Cl-terminated Si(001)-(2×1), reaction P(SiH3)3(g) + Cl* → P(SiH3)2* + SiH3Cl(g) (exchange with a surface group; the two bonds swap partners) at a surface Ge atom next to Si, 2.36 nm² slab cell by transition-state theory on ωB97M-V//r2SCAN+rVV10 (remark: not checked against measurements) -> log10 of the rate coefficient in s⁻¹ for crossing the barrier out of the adsorbed state at 800 °C 5.4, log10 of the rate coefficient in s⁻¹ for crossing the barrier out of the adsorbed state at 1000 °C 6.0
clean Si(111)-2×2 with adatoms, reaction SiH3Cl(g) → SiH3* + Cl* (dissociative adsorption; SiH3 goes to the Si rest atom and Cl to the Si adatom) at an adatom and the nearest rest atom (bare Si and bare Si), periodic cell with a 1.54 nm² cross section by transition-state theory on rev-vdW-DF2//r2SCAN+rVV10 (remark: r2SCAN+rVV10 missed its lab check on barriers) -> common logarithm of the rate coefficient in s⁻¹ for reaction from the adsorbed state at T = 800 °C 10.5, common logarithm of the rate coefficient in s⁻¹ for reaction from the adsorbed state at T = 1000 °C 10.6
amorphous SiO2 surface with 1.4 free OH/nm², etch step (*O)3Si(OH) + HF(g) → (*O)2SiF(OH) + *OH (HF breaking the Si-O back bond), Si site with initial Si-O bond lengths of 1.62, 1.64, 1.64 and 1.66 Å, cleavage of the 1.64 Å bond, 1.45 nm² surface cell by transition-state theory on RPBE//r2SCAN+rVV10 (remark: r2SCAN+rVV10 missed its lab check on barriers; a lower adsorbed state, with the proton already passed, may exist; one patch of a glass that a learned potential made; one site of one small amorphous model; the surface is metastable, as it has a lower form) -> common logarithm of the rate coefficient in s⁻¹ for crossing the barrier from the adsorbed state at 25 °C -8.6